First-principles data

Q: What does r2SCAN meta-GGA give for W15MoB16(51-1) [C2, no. 5]?
A: The surface energy is 2.40 J/m2.

Task: estimate the r2SCAN+rVV10 result for BiAuTe(101) [C2/m, no. 12].
Answer: work function 4.70 eV

Q: What does r2SCAN+rVV10 give for Hf3Sn(20-21) [P6_3/mmc, no. 194]?
A: The surface energy is 1.89 J/m2.

Q: What does r2SCAN meta-GGA give for Ti3Co2(105) [P4/mmm, no. 123]?
A: The work function is 4.14 eV.

Task: estimate the r2SCAN meta-GGA result for MnPd6Bi [P4/mmm, no. 123].
Answer: density 11.68 g/cm³, energy above competing phases 2 meV/atom, cohesive energy 4.07 eV/atom and states at Fermi level 0.56 per eV per atom

Task: estimate the r2SCAN meta-GGA result for Al31NbO48 [R3] (remark: the magnetic order is undecided).
Answer: largest atomic moment 0.93 μB, magnetisation 0.03 T and lead of parallel spins over the best other order 0.0 meV per magnetic atom

Task: estimate the r2SCAN meta-GGA result for HfFe6Ge4Si2 [P6/mmm, no. 191].
Answer: formation energy -0.26 eV/atom

Q: What does r2SCAN meta-GGA give for TiTaAlC [P-3m1, no. 164]?
A: The share of the equilibrium shape on {0001} is 18.1 %.

Task: estimate the r2SCAN meta-GGA result for the (11-1) surface of Ba8Au5 [C2/m].
Answer: surface energy 0.34 J/m2

Task: estimate the r2SCANh result for Lu15ScO16Se8 [Cm, no. 8].
Answer: net magnetic moment 0.00 μB/atom

Q: What does r2SCAN meta-GGA give for gamma-TiCu [P4/nmm]?
A: The shear modulus is 67 GPa and the Young's modulus is 175 GPa.
In experiments on TiCu (amorphous), the Young's modulus is 98.6 GPa.

Task: estimate the r2SCAN meta-GGA result for Ti5VIr6(121) [Immm, no. 71].
Answer: surface energy 2.55 J/m2

Q: What does r2SCAN+rVV10 give for CaYBiSe4 [Pnma, no. 62]?
A: The net magnetic moment is 0.00 μB/atom.

Q: What does RPBE give for the (001) surface of Nb5Os [Cmmm]?
A: The adsorption energy of whole N2 in RPBE is -1.93 eV.

Q: What does HSE06 hybrid DFT give for HfTi3O8 [P2/c, no. 13]?
A: The formation energy is -3.28 eV/atom.

Task: estimate the r2SCAN meta-GGA result for Ba6Mg7F26(123) [Immm, no. 71] (different surface termination).
Answer: surface energy 0.69 J/m2

Q: What does r2SCAN meta-GGA give for Nb3B4(015) [Immm, no. 71]?
A: The work function is 4.49 eV.
As measured, Nb3B4 (Immm) has a work function of 3.89 eV (298 K).

Q: What does r2SCAN meta-GGA give for the Va_La× defect in LaSeF [P6_3/mmc, no. 194] (La-rich growth conditions)?
A: The formation energy is 11.15 eV.

Q: What does r2SCAN meta-GGA give for FePd7 [I4/mmm, no. 139]?
A: The shear modulus is 66 GPa and the Young's modulus is 177 GPa.

Q: What does r2SCAN meta-GGA give for Sc2MgO(0001) [P6_3/mmc, no. 194] (remark: on the Sc side of (0001), nearest to Sc)?
A: The energy of H2's fragments side by side in r2SCAN is -2.48 eV.

Task: estimate the r2SCAN meta-GGA result for Ca3Pd6Bi5(001) [Immm, no. 71].
Answer: surface energy 0.65 J/m2

Task: estimate the HSE06+D3 result for Sb2OS2 [P-1, no. 2].
Answer: calculated band gap 1.79 eV

Task: estimate the r2SCAN meta-GGA result for Hf5Ge3 [P63/mcm] (remark: −1.50 eV and −1.35 eV on other faces).
Answer: adsorption energy of H by r2SCAN -1.67 eV

Q: What does r2SCAN+rVV10 give for Zr3AlO(111) [Pm-3m, no. 221]?
A: The surface energy is 1.68 J/m2.